Simulation summary

formula; symmetry; case; functional; result
SrMg2Rh2; P4/mbm; (100) surface, 3.9 Å film; DFT-PBEsol; work function 3.09 eV
tetragonal ScLa4Mg3; P4/mmm; (110) face, 13.7 Å thick; DFT-PBEsol; surface energy 0.92 J/m2